Calculated properties

1. Cs2CrCl4 (cesium tetrachlorochromate(II)) in I4/mmm, No. 139: SCAN theoretical band gap 0.00 eV
2. stannite copper manganese tin sulfide in I-42m, No. 121: GGA-PBE volume 20.7 Å³/atom
3. Fe3Pt3Pd2Ni4 in Pmm2, No. 25, applied [010]–[100] shear of +3.38%: EAM (force field) energy relative to the unstrained cell 3.374 meV/atom, shear stress 2.551 GPa
4. antiperovskite Cr3GaN, -3.6% equibiaxial strain in (001): GGA-PBEsol density of states within about 0.2 eV of the Fermi level 0.906 states/eV per atom, energy relative to the unstrained cell 59.14 meV/atom, mean in-plane stress, positive in tension -25.81 GPa
5. MoMn in Cmmm, No. 65, uniaxial strain ε = -0.5% along [100]: GGA-PBEsol density of states within about 0.2 eV of the Fermi level 1.010 states/eV per atom, mean Fermi velocity 4.215 10⁵ m/s, spin polarisation near the Fermi level 39.32 %, largest spin moment on one atom 1.518 μB, energy relative to the unstrained cell 0.198 meV/atom, uniaxial stress, positive in tension -0.929 GPa
6. GeSi2N4 in R3m, No. 160, uniaxial strain ε = +1.5% along [0001]: GGA-PBE volume 9.1 Å³/atom
7. NiCu3 in Cmmm, No. 65, at 1.5 GPa: AM05 density of states within about 0.2 eV of the Fermi level 0.500 states/eV per atom, mean Fermi velocity 5.524 10⁵ m/s
8. Li5PS4Cl2 in Amm2, No. 38: GGA-PBEsol volume 18.1 Å³/atom